{"compound": "a-InGaZnO4 model prepared by cooling at 3 K/ps", "system": "O atom (bonded to 1 Ga and 3 Zn; 2.31 Å from the defect) at an O vacancy (charge +2; the missing O was bonded to 1 In, 1 Ga and 2 Zn; nearest metals Zn at 2.1 Å, Zn at 2.2 Å, Ga at 2.2 Å, In at 2.3 Å and Ga at 2.9 Å)", "method": "r2SCAN", "remark": "not checked against measurements; a learned potential made the glass; without the cell's charged background, about 0.2 eV higher per unit of positive charge; with the core hole its sign may differ", "initial-state O 1s core-level binding energy shift relative to the O average in the defect-free film [eV]": 0.94, "initial-state O 1s core-level binding energy shift relative to the same atom in the defect-free structure [eV]": 0.67}
{"compound": "Si(111), with one Cl on each top Si atom, after adsorbing 3.5 Cl per nm²", "system": "reaction 1/2 Cl2(g) → Cl(surface), 1.15 nm² cell", "method": "HSE06//r2SCAN+rVV10", "remark": "r2SCAN+rVV10 missed its lab check on metals; a rebuilt layer, which a real surface needn't reach", "mean reaction energy between zero coverage and this coverage [eV]": -0.57, "mean reaction energy between 1.7 nm⁻² and this coverage [eV]": -0.97}
{"compound": "the aqueous conversion of [WO2(C2H3O2)(OH)3]²⁻ (distorted octahedral, singlet, ligand bound by 1 carboxyl O) to [WO3(C2H3O2)(OH)]²⁻ (trigonal bipyramidal, singlet, ligand bound by 1 carboxyl O)", "system": "balanced by liquid water; ligand, in any protonation state: acetate", "method": "PBE0-D3(BJ)/SMD//B3LYP-D4 with no outer waters", "remark": "not checked against measurements", "standard Gibbs energy change at 25 °C [kJ mol⁻¹]": -24.1}
{"compound": "P21/c HfO2 with 12.5% of the cations replaced by La and 12.5% by Ta", "system": "fully relaxed Hf24La4Ta4O64 supercell, one special quasi-random structure", "method": "LDA", "remark": "not checked against measurements", "pseudocubic lattice parameter, shortest axis [Å]": 5.103, "intermediate pseudocubic lattice constant [Å]": 5.214, "max(a_pc, b_pc, c_pc) [Å]": 5.228}